PBEsol gives a (100)-oriented slab of Ca4GeS5 (film thickness ~9 Å, plane indexed on the ordered lattice, Pb replacing the outermost Ca atoms) a mean nearest-neighbour (NN) spacing of 2.615 angstrom, a thickness excluding van der Waals radii of 7.870 angstrom and a nearest-neighbour distance from a substitution site to the rest of the slab of 2.772 angstrom. PBEsol predicts that the (110) surface of MnFePtNi3 in P4mm (7.4 Å film) has a mean nearest-neighbour (NN) spacing of 2.428 angstrom, a film thickness t from the outermost nuclear positions of 6.017 angstrom and a closest atom–atom distance of 2.365 angstrom. PBEsol gives a (001)-oriented slab of CoGa2Ti (film thickness ~9 Å, plane indexed on the ordered lattice, In replacing the outermost Ga atoms) a mean nearest-neighbour (NN) spacing of 2.477 angstrom, a thickness excluding van der Waals radii of 8.982 angstrom and a nearest-neighbour distance from a substitution site to the rest of the slab of 2.665 angstrom. PBEsol gives Fe5MnNi6(100) surface in C2/m, no. 12 (12.2 Å thick layer) a mean nearest-neighbour (NN) spacing of 2.443 angstrom, a film thickness t from the outermost nuclear positions of 10.18 angstrom and a closest atom–atom distance of 2.434 angstrom. PBEsol gives a (100) film of BaSr8Ca4 (about 7 Å thick (on the ordered crystal's own axes), with Eu for the outermost Ca) a mean nearest-neighbour (NN) spacing of 3.964 angstrom, a thickness excluding van der Waals radii of 6.929 angstrom and a nearest-neighbour distance from a substitution site to the rest of the slab of 4.011 angstrom. r2SCAN predicts that OPb2Ti6(10-10) surface in P-3m1, no. 164 (10.3 Å thick layer) has a mean nearest-neighbour (NN) spacing of 2.283 angstrom, a film thickness t from the outermost nuclear positions of 8.908 angstrom and a closest atom–atom distance of 2.014 angstrom. r2SCAN gives B2Ru(110) surface in Pmmn, no. 59 (9.7 Å thick layer) a mean nearest-neighbour (NN) spacing of 1.895 angstrom, a film thickness t from the outermost nuclear positions of 7.997 angstrom and a closest atom–atom distance of 1.730 angstrom. r2SCAN predicts that GeMgYb(100) surface in Pnma, no. 62 (14.4 Å thick layer) has a mean nearest-neighbour (NN) spacing of 2.833 angstrom, a film thickness t from the outermost nuclear positions of 13.87 angstrom and a closest atom–atom distance of 2.684 angstrom. r2SCAN gives AlCu2Y3(110) surface in P4/mmm, no. 123 (7.3 Å thick layer) a mean nearest-neighbour (NN) spacing of 2.933 angstrom, a film thickness t from the outermost nuclear positions of 5.039 angstrom and a closest atom–atom distance of 2.766 angstrom. HSE06 predicts that the (10-10) surface of CsKNa2Te2 in P-3m1 (13.9 Å film) has a mean nearest-neighbour (NN) spacing of 3.226 angstrom, a film thickness t from the outermost nuclear positions of 12.40 angstrom and a closest atom–atom distance of 2.913 angstrom. r2SCAN predicts that Ba3CaSr3(0001) surface in P63/m, no. 176 (6.9 Å thick layer) has a mean nearest-neighbour (NN) spacing of 4.102 angstrom, a film thickness t from the outermost nuclear positions of 3.543 angstrom and a closest atom–atom distance of 3.991 angstrom. PBEsol gives a (10-10)-oriented slab of Al3NiTi2 (film thickness ~9 Å, plane indexed on the ordered lattice, Pt replacing the outermost Al atoms) a mean nearest-neighbour (NN) spacing of 2.539 angstrom, a thickness excluding van der Waals radii of 7.344 angstrom and a nearest-neighbour distance from a substitution site to the rest of the slab of 2.473 angstrom. PBEsol predicts that CoCuNi(100) surface in P4/nmm, no. 129 (3.7 Å thick layer) has a mean nearest-neighbour (NN) spacing of 2.348 angstrom, a film thickness t from the outermost nuclear positions of 2.407 angstrom and a closest atom–atom distance of 2.243 angstrom. r2SCAN predicts that HfIr2Mg(110) surface in P4/mmm, no. 123 (4.5 Å thick layer) has a mean nearest-neighbour (NN) spacing of 2.649 angstrom, a film thickness t from the outermost nuclear positions of 2.483 angstrom and a closest atom–atom distance of 2.624 angstrom. r2SCAN predicts that the (110) surface of Nb4W3Mo4 in C2/m (8.9 Å film) has a mean nearest-neighbour (NN) spacing of 2.671 angstrom, a film thickness t from the outermost nuclear positions of 8.185 angstrom and a closest atom–atom distance of 2.595 angstrom. r2SCAN gives BiIn5(10-10) surface in R32, no. 155 (9.9 Å thick layer) a mean nearest-neighbour (NN) spacing of 3.078 angstrom, a film thickness t from the outermost nuclear positions of 8.118 angstrom and a closest atom–atom distance of 3.031 angstrom. r2SCAN predicts that the (11-20) surface of MgTi4InN2 in P-6m2 (6.1 Å film) has a mean nearest-neighbour (NN) spacing of 2.220 angstrom, a film thickness t from the outermost nuclear positions of 4.707 angstrom and a closest atom–atom distance of 1.921 angstrom. HSE06 predicts that the (001) surface of NaAsS2 in C2/c (5.5 Å film) has a mean nearest-neighbour (NN) spacing of 2.381 angstrom, a film thickness t from the outermost nuclear positions of 3.066 angstrom and a closest atom–atom distance of 2.161 angstrom. r2SCAN predicts that the (110) surface of HfTi2C2N in I4mm (4.4 Å film) has a mean nearest-neighbour (NN) spacing of 2.100 angstrom, a film thickness t from the outermost nuclear positions of 2.243 angstrom and a closest atom–atom distance of 2.010 angstrom. PBEsol predicts that Co2IrTi3(110) surface in P4/mmm, no. 123 (8.3 Å thick layer) has a mean nearest-neighbour (NN) spacing of 2.469 angstrom, a film thickness t from the outermost nuclear positions of 6.548 angstrom and a closest atom–atom distance of 2.315 angstrom. PBEsol gives a (001)-oriented slab of Lu2O5Zr (film thickness ~11 Å, plane indexed on the ordered lattice, La replacing the outermost Lu atoms) a mean nearest-neighbour (NN) spacing of 2.084 angstrom, a thickness excluding van der Waals radii of 9.308 angstrom and a nearest-neighbour distance from a substitution site to the rest of the slab of 2.107 angstrom. HSE06 predicts that pyrite-type GeN2(001) surface (9.4 Å thick layer) has a mean nearest-neighbour (NN) spacing of 1.613 angstrom, a film thickness t from the outermost nuclear positions of 7.909 angstrom and a closest atom–atom distance of 1.433 angstrom. r2SCAN predicts that CoNbP(010) surface in Pnma, no. 62 (3.6 Å thick layer) has a mean nearest-neighbour (NN) spacing of 2.322 angstrom, a film thickness t from the outermost nuclear positions of 2.301 angstrom and a closest atom–atom distance of 2.280 angstrom. r2SCAN gives S4V3(010) surface in C2/m, no. 12 (6.4 Å thick layer) (remark: not the ground state) a mean nearest-neighbour (NN) spacing of 2.306 angstrom, a film thickness t from the outermost nuclear positions of 6.483 angstrom and a closest atom–atom distance of 2.242 angstrom.